Calculated properties

When the band of the skeletal bend at N bonded to two C and Hf (mixed with the skeletal bend at Hf bonded to three N and Si; Hf-N stretch of N bonded to two C and Hf; the lower in wavenumber of 2 such; one mode per cell) at the reacting site after the step Si-H* + Hf(NEtMe)4 → Si-Hf(NEtMe)3* + HNEtMe on Si(100)-(2×1), with one H on each dimer atom (1.2 nm² cell) is calculated with rev-vdW-DF2 (remark: the product may have lower forms), the harmonic wavenumber is 378 cm-1.
When the band of the antisymmetric deformation of CH3 bonded to Ga (4 modes per cell) at the reacting site after the step O-H* + GaMe3 → O-GaMe2* + CH4 on α-cristobalite SiO2(101) with 4.9 single silanols per nm² (1.6 nm² cell) is calculated with rev-vdW-DF2 (remark: such values missed their lab check in r2SCAN+rVV10; the product may have lower forms), the harmonic wavenumber (intensity-weighted mean) is 1406 cm-1.
We ran r2SCAN+rVV10 on the band of the antisymmetric C-H stretch of CH3 bonded to Si (4 modes per cell) at the reacting site after the step O-H* + SiMe2(NMe2)2 → O-SiMe2(NMe2)* + HNMe2 on hydroxylated α-Al₂O₃(0001) with a bridging OH density of 15.3 nm⁻² (1.4 nm² surface cell) (remark: such values missed their lab check in r2SCAN+rVV10; the product may have lower forms) and found that its harmonic wavenumber (intensity-weighted mean) is 3088 cm-1, its anharmonic wavenumber (Morse estimate) is 2959 cm-1 and its harmonic wavenumber with D in place of H is 2282 cm-1.
When interstitial N in β-Si3N4 (space group P63/m) (charge -1, C1 symmetry, local vibrational mode: the highest of 2 found about its light atoms, in a phonon gap) is calculated with r2SCAN (remark: its lab check passed, but had no case like this; the structure may be metastable in r2SCAN; the defect has a further local mode, which wasn't calculated), the harmonic wavenumber is 813 cm-1, the harmonic wavenumber (¹⁵N in place of ¹⁴N at the defect's N) is 805 cm-1 and the harmonic wavenumber (¹⁵N in place of ¹⁴N at an N 1.54 Å from the defect's N) is 806 cm-1.